DFT results

Within PBEsol, CuZnO2 [R3m] is found to have a density of states within about 0.4 eV of the Fermi level of 0.636 states/eV per atom. Neutral antisite Ga on the P sublattice in Ga$_4$N$_2$PAs [P3m1] (simulation box of 32 atoms) was studied in PBE, where its density of states within about 0.4 eV of the Fermi level equals 0.121 states/eV per atom. Within PBEsol, neutral antisite Hf on the Zr sublattice in Hf$_2$Zr$_2$C$_3$N [R$\bar{3}$m] (simulation box of 32 atoms) is found to have a density of states within about 0.4 eV of the Fermi level of 0.167 states/eV per atom. Within LAK, Ti$_2$SiGe [Pmmm] is found to have a density of states within about 0.4 eV of the Fermi level of 0.533 states/eV per atom. Pt$_2$Pd$_4$Si$_3$ [Amm2] was studied in RPBE (remark: doubtful), where its density of states within about 0.4 eV of the Fermi level equals 0.207 states/eV per atom. Within SCAN, a neutral K vacancy in KPb2 [Fd-3m] (24-atom cell) is found to have a density of states within about 0.4 eV of the Fermi level of 0.409 states/eV per atom. A vanadium-for-Ti substitution in Ti$_2$MnCo [Fm$\bar{3}$m] (1 out of 16) was studied in PBEsol, where its density of states within about 0.4 eV of the Fermi level equals 0.605 states/eV per atom. Within PBE, a Bi-for-Te substitution (next to 2 Pt and 1 Zr) in a sheet of ZrPtSe$_2$Te$_2$ (8.33% Bi-doped) is found to have a density of states within about 0.4 eV of the Fermi level of 0.222 states/eV per atom. An O-for-C substitution in V$_3$CN$_2$ [P$\bar{3}$m1] (1 out of 4) was studied in PBE, where its density of states within about 0.4 eV of the Fermi level equals 0.738 states/eV per atom. Within PBEsol, a neutral Ca vacancy in CaCu5 [P6/mmm] (36-atom cell) is found to have a density of states within about 0.4 eV of the Fermi level of 0.380 states/eV per atom. A Sb-for-Si substitution in NiSi$_2$ [R$\bar{3}$m] (12.5% Sb doping, -2% biaxial strain in the (111) plane) was studied in LDA, where its density of states within about 0.4 eV of the Fermi level equals 0.338 states/eV per atom. Within RPBE, delafossite PtCoO$_2$ is found to have a density of states within about 0.4 eV of the Fermi level of 0.242 states/eV per atom. A neutral La vacancy in AuCu3-type LaSn$_3$ (simulation box of 32 atoms) was studied in PBE, where its density of states within about 0.4 eV of the Fermi level equals 0.464 states/eV per atom. Within revPBE, IrCo$_2$Ni [P3m1] is found to have a density of states within about 0.4 eV of the Fermi level of 1.189 states/eV per atom, a spin polarisation near the Fermi level of -28.36 % and a largest spin moment on one atom of 1.799 μB. A neutral S vacancy (site 2 of 4) in TiMoS2Se2 [P3m1] (36-atom cell) was studied in PBE+D3(BJ), where its density of states within about 0.4 eV of the Fermi level equals 0.342 states/eV per atom. Within PBEsol, neutral antisite Ge on the Si sublattice (next to 2 C) in Si$_4$C$_3$Ge [Amm2] (simulation box of 32 atoms) is found to have a density of states within about 0.4 eV of the Fermi level of 0.105 states/eV per atom.